DFT results

- one calcium atom on free-standing monolayer 1H-MoSe2 with a vacancy of one molybdenum and three of its selenium neighbours (cut from the upper face): RPBE on r2SCAN+rVV10 geometries (remark: not checked against measurements; the saddle is unconfirmed; leaving the opening costs more) energy barrier for penetration through the sheet from above, measured from the landing site 0.98 eV, through-layer migration barrier for an atom landing on the lower face, relative to its landing site 0.58 eV
- one rhenium atom on free-standing monolayer 1H-MoSe2 with a vacancy of one molybdenum and three of its selenium neighbours (cut from the upper face): r2SCAN+rVV10 (remark: not checked against measurements; the atom falls into the opening, which then holds it; a hop in from further out wasn't calculated; leaving the opening costs more) energy barrier for penetration through the sheet from above, measured from the landing site 0.00 eV, through-layer migration barrier for an atom landing on the lower face, relative to its landing site 0.00 eV
- 1T-TiS2 monolayer, free-standing, with one top-side S point vacancy and one Sr atom: RPBE on r2SCAN+rVV10 geometries (remark: not checked against measurements) energy barrier for penetration through the sheet from above, measured from the landing site 3.00 eV, through-layer migration barrier for an atom landing on the lower face, relative to its landing site 3.17 eV
- one N atom on free-standing graphene with a divacancy rebuilt as three pentagons and three heptagons: rev-vdW-DF2 on r2SCAN+rVV10 geometries (remark: r2SCAN+rVV10 missed the one such barrier measured; bonds of the sheet break open; only between two bound sites, not for getting free; leaving the opening costs more; partly strain, at r2SCAN+rVV10's lattice constant) through-sheet diffusion barrier measured from the landing position 0.26 eV